Formula; Symmetry; Method; Cell volume per atom [A^3/atom]
Ta2TeO8; P21/c; r2SCAN meta-GGA; 11.8
tetragonal ThGeO; P4/nmm; r2SCAN meta-GGA; 20.4
V2WAu2C2; P63/mmc; r2SCAN meta-GGA; 12.7
triclinic Al₇PtF₂₄; P1̄; r2SCAN0; 10.8
rhombohedral Bi₂Ge₃Se₆; R3̄m; r2SCAN+D4; 25.6
monoclinic HfGe₂MoTe₃O₂F₁₆; C2; r2SCAN+rVV10; 15.3
tetragonal Ga₇InMg₄Te₁₆; P4̄; r2SCAN meta-GGA; 32.8
cubic IrCr₃Cd₂Se₈; P4₃32; r2SCAN meta-GGA; 22.4
trigonal Ni₇Li₂O₈; P3̄m1; r2SCAN+U; 8.9
rhombohedral ScK₂SbSe₄; R3̄m; r2SCAN+rVV10; 27.2
KAlTe2; I-42d; r2SCAN+rVV10; 35.2
monoclinic Sc₂CuLiSe₄; Pm; r2SCAN+rVV10; 21.3
orthorhombic Al₈AcBa₃; Pmma; r2SCAN meta-GGA; 27.0
LaLuTiO5; P21/c; HSE06 hybrid DFT; 14.2
tetragonal Sn₈Pd₄₀Sc₇Si; I4/mmm; r2SCAN meta-GGA; 17.0
cubic Ti₂Rb₂O₅; P4̄3m; r2SCAN meta-GGA; 20.8
trigonal AlGaIn₂Te₄; P3m1; r2SCAN+rVV10; 33.3
cubic Ir₈Ni₁₃Si₂B₆; Fm3̄m; r2SCAN meta-GGA; 10.8
W8Ir2PtC7; P-6m2; r2SCAN meta-GGA; 11.5
In7BAs8S32; P-4; r2SCAN+rVV10; 24.7
rhombohedral La₆Sr₂O₉; R3̄m; r2SCAN meta-GGA; 18.9
La2Pd2S5; P42/m; r2SCAN+rVV10; 22.1
triclinic MgSb₂O₅; P1̄; r2SCAN meta-GGA; 16.6
orthorhombic GaBeSiN₃; C222; r2SCAN meta-GGA; 9.3
orthorhombic In₅Zn₂Rh₅; Pmn2₁; r2SCAN+rVV10; 16.1
trigonal TiLi₂N₂; P3̄m1; r2SCAN+D4; 8.6
tetragonal OsRuLaSi₂; I4̄m2; r2SCAN meta-GGA; 17.9
Hf12Co15Al32; P4/mmm; r2SCAN meta-GGA; 14.4
KNaAg2Zn2Si2O8; P1; r2SCAN meta-GGA; 13.2
Y3Ge7; Cmmm; r2SCAN meta-GGA; 20.7
Ni3In2Sn; P6/mmm; r2SCAN meta-GGA; 17.0
Sc6RuTe2; P-62m; DFT-LDA; 20.6